{"formula": "Pd2InS3", "sg": "P-3m1, trigonal", "xc": "r²SCAN", "resistivity–mean free path product along the worst axis [×10⁻¹⁶ Ω m²]": 49.1}
{"formula": "Y2CoPd", "sg": "P4/mmm, tetragonal", "xc": "r²SCAN", "resistivity–mean free path product along the worst axis [×10⁻¹⁶ Ω m²]": 16.3, "degree of transport spin polarisation [%]": 43}
{"formula": "Na2Ni2TiS4", "sg": "C2/m, monoclinic", "xc": "r²SCAN", "resistivity–mean free path product along the worst axis [×10⁻¹⁶ Ω m²]": 146, "degree of transport spin polarisation [%]": -30}
{"formula": "FePt3", "sg": "P6_3/mmc, hexagonal", "xc": "r²SCAN", "resistivity–mean free path product along the worst axis [×10⁻¹⁶ Ω m²]": 13.4, "degree of transport spin polarisation [%]": 44}
{"formula": "La3Cu4Si4", "sg": "Immm, orthorhombic", "xc": "r²SCAN", "resistivity–mean free path product along the worst axis [×10⁻¹⁶ Ω m²]": 46.5}
{"formula": "WPd4", "sg": "R-3m", "xc": "r²SCAN", "resistivity–mean free path product along the worst axis [×10⁻¹⁶ Ω m²]": 18.8}
{"formula": "ScNiC", "sg": "P42/mmc", "xc": "r²SCAN", "resistivity–mean free path product along the worst axis [×10⁻¹⁶ Ω m²]": 173}
{"formula": "V3C", "sg": "Cmcm, orthorhombic", "xc": "r²SCAN", "resistivity–mean free path product along the worst axis [×10⁻¹⁶ Ω m²]": 13.7}